Simulation summary

| formula | symmetry | case | method | remark | result |
|---|---|---|---|---|---|
| MgO | Fm-3m | Er on Mg's site, charge +1, no free-carrier scattering, 1e20 defects/cm³ | r2SCAN + T-matrix and Boltzmann transport | this method missed its lab check on dopants that give free carriers | average defect scattering rate of 2 THz phonons from mass contrast alone 6.8 ns⁻¹; average defect scattering rate of 3 THz phonons from mass contrast alone 210 ns⁻¹; average defect scattering rate of 4 THz phonons from mass contrast alone 290 ns⁻¹; average defect scattering rate of 6 THz phonons from mass contrast alone 51 ns⁻¹; average defect scattering rate of 8 THz phonons from mass contrast alone 27 ns⁻¹; average defect scattering rate of 12 THz phonons from mass contrast alone 22 ns⁻¹ |
| α-quartz SiO2 | P3221 | Ga on Si's site next to S on O's site, charge -1, atom: S with 1 Si at 2.04 Å and 1 Ga at 2.20 Å, part of the defect | r2SCAN meta-GGA | - | ground-state partial charge on sulfur from Bader analysis -1.23 e |
| gas-phase dissociation ZrCpH → ZrCp + H | - | - | r2SCAN-D4//ωB97X-D3(BJ) | not checked against measurements; a ground state's spin is unsure | bond cleavage energy at 0 K 3.06 eV |
| gaseous AuCl(PMe3) | - | name: chloro(trimethylphosphine)gold | ωB97M-V//ωB97X-D3(BJ) | not checked against measurements; the ion is at best metastable; a dipole-bound anion wouldn't show in this basis | electron affinity (adiabatic, anion in loosely held pieces) -0.57 eV |
| amorphous InGaZnO_x (In/Ga/Zn molar ratio 3/1/2) | - | O atom (bonded to 1 In, 1 Ga and 2 Zn at 1.87 to 2.17 Å), defect-free, quenched sample 1 | LAK on r2SCAN geometries | such values missed their lab check; a learned potential made the glass | C_Q(¹⁷O) -2.98 MHz |
| anatase TiO2:Ga,Sb (2 Ga and 2 Sb at Ti sites, 8-formula-unit cell) | - | lowest arrangement found, stress-free, space group P2, the ideal anatase cell's axes a ≤ b, single domain at 0 K and fixed strain | DFT (PBEsol) | the same calculation in r2SCAN+rVV10 missed its lab check | large-signal permittivity along b over ±1 MV/cm 21.8; induced polarization ΔPb at 1 MV/cm (E ∥ b, polarity with the weaker response) 1.84 μC cm⁻²; stored energy density ∫E dP from 0 to 1 MV/cm along b, on the stiffer side of the P–E curve 0.92 J/cm³; b-axis polarisation at 1 MV/cm relative to zero field (softer sense) 1.84 μC cm⁻²; energy storage density at 1 MV/cm along b, in the softer direction 0.93 J/cm³ |
| reaction Ti(N(CH3)2)(NH3)* → Ti(HN(CH3)2)(NH2)* on N/Ti-terminated TiN(100) | - | - | optB88-vdW//rev-vdW-DF2 | the same calculation in rev-vdW-DF2 missed its lab check | activation energy from the adsorbed reactant 1.18 eV |
| Si at the Σ5 (310)[001] symmetric tilt grain boundary in bcc Mo | - | substituting for Mo, 1.27 solute atoms per nm² | r2SCAN meta-GGA | - | minimum Si-Mo internuclear distance 2.52 Å; net atomic charge of the Si solute from Bader analysis -0.57 e; increase in normal expansion over the pure, solute-free grain boundary -0.04 Å |
| the reactant complex of the gas-phase ligand exchange Ir(acac)(cod) + AlH3 → IrH(cod) + AlH2(acac) | - | singlet; acac: acetylacetonate, cod: 1,5-cyclooctadiene | ωB97M-V//ωB97X-D3(BJ) | not checked against measurements | enthalpy relative to the separated reactants at 298 K -72.4 kJ mol⁻¹ |
| Cu | Fm-3m | N-O interstitial pair, 108-site supercell | r2SCAN meta-GGA | not checked against measurements; may not be converged with the k-mesh; only an order of magnitude, with no vibrational entropy | log10 of the equilibrium association constant K = [XY]/([X][Y]) in dilute solution at 100 °C (pair and free-solute concentrations per host atom) 2.2; log10 of the equilibrium association constant K = [XY]/([X][Y]) in dilute solution at 400 °C (pair and free-solute concentrations per host atom) 1.9 |
| Si-I | - | vacancy-F pair (v_{Si}–F_{i}), charge +1, Cs symmetry | RPBE at r2SCAN's lattice | the structure may be metastable in r2SCAN | length of the F–Si bond at the defect center in a supercell of 64 lattice sites with single-k-point sampling 1.688 Å |
| clean In0.5Ga0.5As(110) | - | recoil ejection of As from the surface, kick along the outward normal to the As atom, which has 2 As-In and 1 As-Ga bonds to the surface and is outermost, 1.46 nm² cell at 0 K | r2SCAN meta-GGA | not checked against measurements | E_removal (neutral As to infinite separation, unrelaxed) 5.22 eV |
| a-InGaZnO4 (low density, 4.75 g/cc) | - | Ga atom (bonded to 4 O at 1.82 to 1.88 Å), defect-free, quenched sample 5 | LAK on r2SCAN geometries | such values missed their lab check; a learned potential made the glass | nuclear quadrupole coupling constant C_Q of ⁷¹Ga 14.9 MHz |
| gas-phase dissociative ionization e⁻ + MoCl5(SMe) → MoCl5⁺ + SMe + 2 e⁻ | - | - | PBE0-D3(BJ)//ωB97X-D3(BJ) | not checked against measurements | thermodynamic threshold energy at 0 K 10.02 eV |
| reaction Rh(CH2CHCHCH2)Cp(g) + 47/2 O3(g) → Rh(s) + 9 CO2(g) + 47/2 O2(g) + 11/2 H2O(g) | - | - | r2SCAN+rVV10//rev-vdW-DF2 | this method missed its lab check, putting depositions too far uphill | reaction energy (electronic) -91.99 eV; thermodynamic driving force as ΔG of reaction at 200 °C, each gas at 1 bar -100.81 eV; thermodynamic driving force as ΔG of reaction at 300 °C, each gas at 1 bar -102.76 eV; thermodynamic driving force as ΔG of reaction at 400 °C, each gas at 1 bar -104.65 eV |
| reaction NiCp(NO)(g) + 2 SiH3CH3(g) → NiSi2(s) + CpH(g) + 3/2 H2(g) + NO(g) + 2 CH4(g) | - | - | optB88-vdW//rev-vdW-DF2 | this method missed its lab check, putting depositions too far uphill | reaction energy (electronic) -0.66 eV; thermodynamic driving force as ΔG of reaction at 200 °C, each gas at 1 bar -1.95 eV; thermodynamic driving force as ΔG of reaction at 300 °C, each gas at 1 bar -2.22 eV; thermodynamic driving force as ΔG of reaction at 400 °C, each gas at 1 bar -2.50 eV |
| protolytic elimination of HCl from TaCl5 + H2O2 to form Ta(OOH)Cl4 in the gas phase | - | - | ωB97X-D3(BJ) | - | R_Ta–Cl (reacting bond in reactant 1) 2.27 Å; Mayer bond order of the reacting Ta-Cl bond in the first reactant 1.22; Hirshfeld charge q_Ta in reactant 1 0.61 e; r(H-O) for the reacting bond of reactant 2 0.97 Å; Mayer bond order of the reacting H-O bond in the second reactant 0.98 |
| solid Zr(C4H14NSi2)(OiPr)(C5H5)2 (C4H14NSi2 has SMILES C[SiH](C)[N-][SiH](C)C) | - | molecular crystal, space group P21/c, 4 formula units per primitive cell, an ordered model of a disordered crystal | rev-vdW-DF2 | - | mass per unit volume 1.357 g cm⁻³; lattice parameter along the unique axis 15.578 Å |
| amorphous In-Ga-Zn oxide (In:Ga:Zn = 3:1:1) | - | O atom (neighbours Zn at 1.95 Å (which has 4 O), Zn at 1.96 Å (4 O), Zn at 1.97 Å (4 O), In at 2.11 Å (6 O); 2.91 Å from the defect) at an O vacancy holding one H (charge +1; as H on metal; the missing O was bonded to 2 In and 2 Zn; nearest metals Zn at 1.8 Å, In at 2.2 Å, Zn at 2.6 Å, In at 3.1 Å and Ga at 3.1 Å) | r2SCAN ΔSCF | not checked against measurements; a learned potential made the glass; without the cell's charged background, about 0.2 eV higher per unit of positive charge | O 1s core-level binding energy shift relative to the O average in the defect-free film 0.18 eV |
| the 180° domain wall on (21-30) in wurtzite CdS | - | an IDB* with a kink every 2½ cells, whose step moves those kinks | r2SCAN+rVV10 | this method missed its lab check | dilatation normal to the domain wall 12 pm |
| SiBrI3(ads) → SiI3(ads) + Br(ads) on Si-terminated Mo3Si(110) | - | - | r2SCAN+rVV10//rev-vdW-DF2 | the same calculation in rev-vdW-DF2 missed its lab check; it probably has a faster way to split; no saddle was found on the path | energy barrier of the proposed pathway from the adsorbed reactant 0.45 eV; energy of the highest point on the proposed path relative to the gas-phase reactant -1.95 eV |
| fluorinated monoclinic HfO2(-111) surface (18.3 F/nm²) | - | surface O atom (bonded to 3 Hf; 4.7 Å below the adsorbate-free surface's top heavy atom; one of 3 alike) beside intact adsorbed acetylacetone (enol), coverage 0.76 per nm² | PBEsol ΔSCF on r2SCAN+rVV10 geometries | its lab check passed, but had no case like this; the surface is metastable, as it has a lower form; a bond of the surface opens | binding energy Eb of the oxygen 1s level with respect to the vacuum level of the surface without adsorbates (calibrated to one measured line) 537.37 eV; ΔBE(O 1s) vs. the substrate peak -0.46 eV |
| CH3CO* dissociation to CH2CO* + H* at the (211) surface of iridium | - | - | rev-vdW-DF2 | this method missed its lab check | activation energy from the adsorbed reactant 1.00 eV |
| ZB GaAs | - | missing As atom, charge +2, spin 1/2, about C3v symmetry, nucleus: Ga with 3 As at 2.40 Å, 4.5 Å from the atom with the most spin | PBEsol on HSE06 geometries | this charge is never the stable one; the isotropic part lacks core polarization | ⁶⁹Ga isotropic hyperfine coupling 14.3 MHz; axial hyperfine coupling constant b of ⁶⁹Ga (with A∥ = a + 2b) 15.6 MHz |